Crystal; Case; Method; Remark; net GPC (Mo, 400 °C) [atoms/nm²]
Mo thermal ALD on Mo(110) with MoF5 as the precursor and CH3OH as the co-reactant; doses: 10 Pa for 2 s then 100 Pa for 10 s, with 5 s purges; a mean-field microkinetic model on rev-vdW-DF2 (worse than guessing on published processes); "this model missed its lab check; saturation is unsure, as dense layers rebuild the surface; no growth of Mo, with solid C favoured; that may be false, as this functional puts deposition too far uphill; not yet steady"; 0.029